HSE06 on r2SCAN geometries predicts that an H atom (neighbours Zn at 1.66 Å (which has 3 O), Zn at 1.82 Å (3 O), Zn at 2.21 Å (3 O); nearest O at 2.81 and 2.91 Å) at an O vacancy holding one H (charge +1; as H on metal; the missing O was bonded to 4 Zn; nearest metals Zn at 1.8 Å, Zn at 1.8 Å, Zn at 2.0 Å, Zn at 2.4 Å and Zn at 3.1 Å) in In-Zn-O in the amorphous phase (In:Zn at. ratio 1:2) (remark: such values missed their lab check, which had only other elements; a learned potential made the glass) has a NQCC C_Q for ²H of 0.055 MHz and an EFG asymmetry parameter η of 0.42. LAK on r2SCAN geometries gives an H atom (of a hydroxyl; nearest O at 0.973 and 2.23 Å; its O has Ga at 1.86 Å (which has 5 O), In at 2.28 Å (5 O)) at interstitial H (charge +1; as a hydroxyl; nearest metals Ga at 2.5 Å, In at 2.9 Å, In at 2.9 Å, Ga at 3.0 Å and Ga at 3.2 Å) in In-Ga-O in the amorphous phase (In:Ga at. ratio 1:2) (remark: such values missed their lab check, which had only other elements; a learned potential made the glass; the structure isn't a minimum in HSE06) a NQCC C_Q for ²H of 0.272 MHz and an EFG asymmetry parameter η of 0.06. HSE06 on r2SCAN geometries gives an H atom (of a hydroxyl; nearest O at 0.982 and 1.86 Å; its O has Ga at 1.88 Å (which has 4 O), Ga at 1.96 Å (5 O)) at interstitial H (charge +1; as a hydroxyl; nearest metals Ga at 2.5 Å, Ga at 2.5 Å, Ga at 2.7 Å, Ga at 2.9 Å and Ga at 3.1 Å) in am-Ga2O3 (remark: such values missed their lab check, which had only other elements; a learned potential made the glass) a NQCC C_Q for ²H of 0.239 MHz and an EFG asymmetry parameter η of 0.12. r²SCAN predicts that an H atom (neighbours Ga at 1.53 Å (which has 3 O), In at 2.45 Å (5 O); nearest O at 2.28 and 2.48 Å) at an O vacancy holding two H (charge 0; as two H on metals; the missing O was bonded to 2 In and 2 Ga; nearest metals Ga at 1.8 Å, In at 2.3 Å, Ga at 2.5 Å, In at 2.6 Å and Ga at 3.5 Å) in In-Ga-O in the amorphous phase (In:Ga at. ratio 3:1) (remark: such values missed their lab check, which had only other elements; a learned potential made the glass) has a NQCC C_Q for ²H of 0.091 MHz and an EFG asymmetry parameter η of 0.09. r²SCAN predicts that an H atom (of a hydroxyl; nearest O at 0.973 and 2.12 Å; its O has Zn at 2.03 Å (which has 4 O), In at 2.08 Å (5 O)) at an O vacancy holding two H (charge +2; as one H on metal and a hydroxyl; the missing O was bonded to 2 In and 1 Zn; nearest metals In at 1.8 Å, Zn at 2.5 Å, Zn at 2.7 Å, In at 2.8 Å and Zn at 3.2 Å) in amorphous In-Ga-Zn oxide (In:Ga:Zn = 2:1:2) (remark: such values missed their lab check, which had only other elements; a learned potential made the glass; the structure isn't a minimum in HSE06; includes a lasting rearrangement of the glass) has a NQCC C_Q for ²H of 0.270 MHz and an EFG asymmetry parameter η of 0.08. HSE06 on r2SCAN geometries gives an H atom (of a hydroxyl; nearest O at 1.002 and 1.67 Å; its O has Ga at 1.87 Å (which has 4 O), Zn at 1.94 Å (4 O)) at interstitial H (charge -1; as a hydroxyl; nearest metals Ga at 2.3 Å, Zn at 2.4 Å, In at 3.0 Å, Ga at 3.1 Å and In at 3.1 Å) in amorphous InGaZnO_x (In/Ga/Zn molar ratio 1/1/2) (remark: such values missed their lab check, which had only other elements; a learned potential made the glass; it may ionize in a larger cell; metals trap two of the electrons, and in HSE06 such forms are almost never as stable as charge +1) a NQCC C_Q for ²H of 0.187 MHz and an EFG asymmetry parameter η of 0.15. LAK on r2SCAN geometries predicts that an H atom (of a hydroxyl; nearest O at 1.008 and 1.67 Å; its O has Ga at 1.93 Å (which has 4 O), Zn at 2.18 Å (3 O), Ga at 2.23 Å (5 O)) at interstitial H (charge -1; as a hydroxyl; nearest metals Ga at 2.4 Å, Ga at 2.6 Å, Zn at 2.6 Å, Ga at 2.7 Å and Zn at 2.9 Å) in Ga-Zn-O in the amorphous phase (Ga:Zn at. ratio 5:1) (remark: such values missed their lab check, which had only other elements; a learned potential made the glass; metals trap two of the electrons; includes a lasting rearrangement of the glass) has a NQCC C_Q for ²H of 0.175 MHz and an EFG asymmetry parameter η of 0.04. HSE06 on r2SCAN geometries gives an H atom (neighbours Ga at 1.63 Å (which has 4 O), Zn at 1.65 Å (3 O); nearest O at 2.55 and 2.60 Å) at an O vacancy holding one H (charge -1; as H on metal; the missing O was bonded to 2 Ga and 1 Zn; nearest metals Zn at 1.8 Å, Ga at 1.8 Å, Ga at 2.4 Å, Ga at 3.0 Å and Ga at 3.2 Å) in Ga-Zn-O in the amorphous phase (Ga:Zn at. ratio 2:1) (remark: such values missed their lab check, which had only other elements; a learned potential made the glass; it may ionize in a larger cell; metals trap two of the electrons) a NQCC C_Q for ²H of 0.096 MHz and an EFG asymmetry parameter η of 0.26. r²SCAN predicts that an H atom (neighbours In at 1.82 Å (which has 4 O), In at 2.13 Å (5 O), In at 2.44 Å (4 O); nearest O at 2.79 and 2.81 Å) at an O vacancy holding two H (charge +2; as one H on metal and a hydroxyl; the missing O was bonded to 4 In; nearest metals In at 2.0 Å, In at 2.3 Å, In at 2.4 Å, In at 2.9 Å and In at 4.0 Å) in am-In2O3 (remark: such values missed their lab check, which had only other elements; a learned potential made the glass) has a NQCC C_Q for ²H of 0.041 MHz and an EFG asymmetry parameter η of 0.47. LAK on r2SCAN geometries gives an H atom (neighbours Ga at 1.56 Å (which has 3 O), In at 2.22 Å (4 O); nearest O at 2.43 and 2.44 Å) at an O vacancy with one H 2.8 Å away (charge -1; as H on metal; the missing O was bonded to 2 In and 2 Ga; the metals nearest to the vacant site are In at 1.8 Å, Ga at 1.9 Å, In at 2.2 Å, Ga at 2.5 Å and Ga at 3.6 Å) in In-Ga-O in the amorphous phase (In:Ga at. ratio 2:1) (remark: such values missed their lab check, which had only other elements; a learned potential made the glass; metals trap two of the electrons, and in HSE06 such forms are almost never as stable as charge +1; includes a lasting rearrangement of the glass) a NQCC C_Q for ²H of 0.089 MHz and an EFG asymmetry parameter η of 0.12. r²SCAN gives an H atom (neighbours In at 1.91 Å (which has 5 O), In at 1.98 Å (5 O); nearest O at 2.52 and 2.63 Å) at an O vacancy holding one H (charge -1; as H on metal; the missing O was bonded to 3 In; nearest metals In at 1.8 Å, In at 2.1 Å, In at 2.4 Å, In at 3.4 Å and In at 3.6 Å) in In-Zn-O in the amorphous phase (In:Zn at. ratio 5:1) (remark: such values missed their lab check, which had only other elements; a learned potential made the glass; it may ionize in a larger cell; metals trap two of the electrons, and in HSE06 such forms are almost never as stable as charge +1) a NQCC C_Q for ²H of 0.055 MHz and an EFG asymmetry parameter η of 0.06. HSE06 on r2SCAN geometries gives an H atom (neighbours Zn at 1.66 Å (which has 4 O), In at 2.07 Å (5 O); nearest O at 2.56 and 2.56 Å) at an O vacancy holding one H (charge -1; as H on metal; the missing O was bonded to 3 In and 1 Zn; nearest metals In at 1.6 Å, In at 2.0 Å, Zn at 2.1 Å, In at 2.7 Å and In at 3.4 Å) in amorphous In-Ga-Zn oxide (In:Ga:Zn = 5:1:3) (remark: such values missed their lab check, which had only other elements; a learned potential made the glass; it may ionize in a larger cell; metals trap two of the electrons, and in HSE06 such forms are almost never as stable as charge +1) a NQCC C_Q for ²H of 0.060 MHz and an EFG asymmetry parameter η of 0.13. r²SCAN gives an H atom (neighbours Ga at 1.57 Å (which has 3 O), Zn at 1.77 Å (4 O); nearest O at 2.52 and 2.57 Å) at an O vacancy holding one H (charge -1; as H on metal; the missing O was bonded to 1 In, 1 Ga and 2 Zn; nearest metals Ga at 1.8 Å, Zn at 2.1 Å, In at 2.4 Å, Zn at 2.7 Å and Ga at 3.2 Å) in amorphous In-Ga-Zn oxide (In:Ga:Zn = 3:2:1) (remark: such values missed their lab check, which had only other elements; a learned potential made the glass; it may ionize in a larger cell; metals trap two of the electrons, and in HSE06 such forms are almost never as stable as charge +1) a NQCC C_Q for ²H of 0.102 MHz and an EFG asymmetry parameter η of 0.03. r²SCAN gives an H atom (neighbours Zn at 1.80 Å (which has 5 O), In at 1.93 Å (4 O); nearest O at 2.59 and 2.71 Å) at an O vacancy holding one H (charge -1; as H on metal; the missing O was bonded to 2 In, 1 Ga and 1 Zn; nearest metals Zn at 2.0 Å, Ga at 2.1 Å, In at 2.3 Å, In at 2.5 Å and In at 3.2 Å) in amorphous In-Ga-Zn oxide (In:Ga:Zn = 3:1:1) (remark: such values missed their lab check, which had only other elements; a learned potential made the glass; it may ionize in a larger cell; metals trap two of the electrons, and in HSE06 such forms are almost never as stable as charge +1) a NQCC C_Q for ²H of 0.056 MHz and an EFG asymmetry parameter η of 0.13. LAK on r2SCAN geometries predicts that an H atom (of a hydroxyl; nearest O at 0.977 and 2.20 Å; its O has Ga at 1.90 Å (which has 5 O), In at 2.22 Å (6 O), In at 2.54 Å (4 O)) at interstitial H (charge -1; as a hydroxyl; nearest metals Ga at 2.3 Å, In at 2.7 Å, In at 2.8 Å, In at 3.1 Å and Ga at 3.2 Å) in amorphous InGaZnO_x (In/Ga/Zn molar ratio 2/3/1) (remark: such values missed their lab check, which had only other elements; a learned potential made the glass; it may ionize in a larger cell; metals trap two of the electrons, and in HSE06 such forms are almost never as stable as charge +1) has a NQCC C_Q for ²H of 0.263 MHz and an EFG asymmetry parameter η of 0.07. r²SCAN predicts that an H atom (neighbours Zn at 1.55 Å (which has 3 O), Zn at 2.20 Å (4 O); nearest O at 2.52 and 2.54 Å) at interstitial H (charge -1; as H on metal; nearest metals Zn at 1.6 Å, Zn at 2.2 Å, Zn at 2.4 Å, Zn at 2.8 Å and Ga at 2.8 Å) in Ga-Zn-O in the amorphous phase (Ga:Zn at. ratio 1:1) (remark: such values missed their lab check, which had only other elements; a learned potential made the glass; usually not the lowest form at this charge; includes a lasting rearrangement of the glass) has a NQCC C_Q for ²H of 0.072 MHz and an EFG asymmetry parameter η of 0.03.